Calculated properties

Formula  Space group  System  Method  Remark  Lowest thermodynamically stable charge state [e]
ordered Sc₀.₁₂₅Al₀.₈₇₅N  Cm, No. 8  Zn in an interstitial position (Znᵢ), an ordered alloy  r²SCAN with HSE06 band edges  a charge may not be stable; a lower state may be missing  -2
Al₃N₄Y  Cm, No. 8  B in an interstitial position (Bᵢ), an ordered alloy  HSE06  a charge may not be stable; a lower state may be missing; this method missed its lab check  -2
MgO (magnesium oxide)  Fm3̄m, No. 225  F in an interstitial position (Fᵢ)  r²SCAN with HSE06 band edges  a lower state may be missing; a further charge may be stable  -1
B-niobium pentoxide  -  C-on-O substitution (C_O), on the 8f site with 2 Nb neighbours at a mean 1.94 Å  r²SCAN with HSE06 band edges  a lower state may be missing; a further charge may be stable  -2
Al₇BN₈  Cm, No. 8  W-on-Al substitution (W_Al), an ordered alloy, on the 4b site with 4 N neighbours at a mean 1.90 Å  r²SCAN with HSE06 band edges  the carriers may be the host's own; a charge may not be stable  -2
2H-molybdenum ditelluride  P6₃/mmc, No. 194  Y-on-Mo substitution (Y_Mo)  HSE06  a charge may not be stable; not checked against measurements  -3
sphalerite-type cadmium telluride  -  Sn-on-Te substitution (Sn_Te)  r²SCAN+rVV10 with HSE06 band edges  a charge may not be stable; a further charge may be stable  -2
magnesium aluminate spinel  Fd3̄m, No. 227  Cu-on-Mg substitution (Cu_Mg)  r²SCAN with HSE06 band edges  a further charge may be stable; this method missed its lab check  -1
3R-indium monoselenide  -  Ge-on-Se substitution (Ge_Se), on the 3a site with 3 In neighbours at a mean 2.65 Å  DD-RSH-CAM  a further charge may be stable; a charge may not be stable  -2
h-BN  P63/mmc  Co on B's site  HSE06  a charge may not be stable; this method missed its lab check  -2
zinc-blende AlAs  F-43m  Mn on Al's site  HSE06  this method missed its lab check  -1
ordered Hf₀.₅Zr₀.₅O₂  P2₁, No. 4  Mg-on-Hf substitution (Mg_Hf), an ordered alloy  r²SCAN with HSE06 band edges  -  -2
diamond cubic silicon  -  Mn in an interstitial position (Mnᵢ)  r²SCAN with HSE06 band edges  a lower state may be missing  0.00
orthorhombic YF3  Pnma  Sn on Y's site  DD-RSH-CAM  the carriers may be the host's own; a charge may not be stable; this method missed its lab check  -3
3R-molybdenum disulfide  R3m, No. 160  Cr-on-Mo substitution (Cr_Mo)  HSE06  a charge may not be stable; this method missed its lab check  -2
hexagonal La2O3  P-3m1  interstitial F  DD-RSH-CAM  a lower state may be missing; this method missed its lab check  -1
w-aluminum nitride  -  Re-on-Al substitution (Re_Al)  DD-RSH-CAM  a charge may not be stable  -3
bixbyite indium oxide  Ia3̄, No. 206  Ag in an interstitial position (Agᵢ)  HSE06  a lower state may be missing; this method missed its lab check  0.00
CaF₂ (calcium fluoride)  Fm3̄m, No. 225  Ru in an interstitial position (Ruᵢ)  DD-RSH-CAM  a lower state may be missing; a further charge may be stable; this method missed its lab check  -4
low quartz (silica)  -  C in an interstitial position (Cᵢ)  r²SCAN with HSE06 band edges  a lower state may be missing  -2
cubic scandium oxide  -  F in an interstitial position (Fᵢ)  HSE06  a lower state may be missing; this method missed its lab check  -1
HfO₂ (hafnium oxide)  Pca2₁, No. 29  Ti-on-Hf substitution (Ti_Hf)  DD-RSH-CAM  this method missed its lab check  -2
diamond-cubic germanium  -  substitutional Ni (Ni_Ge)  r²SCAN with HSE06 band edges  a further charge may be stable; a charge may not be stable; this method missed its lab check  -2
ZnTe  F-43m  interstitial Cu  DD-RSH-CAM  a lower state may be missing; the guest may have taken a host atom's site; a further charge may be stable; this method missed its lab check  -1